First-principles data

At the r2SCAN-D4//ωB97X-D3(BJ) level, gaseous AgO (name: silver monoxide) (remark: not checked against measurements) shows an ionisation energy (vertical) of 9.16 eV, an adiabatic ionization energy of 9.19 eV, a vertical electron affinity (VEA) of 1.37 eV, an adiabatic EA of 1.38 eV and an anion vertical electron detachment energy (VEDE) of 1.46 eV.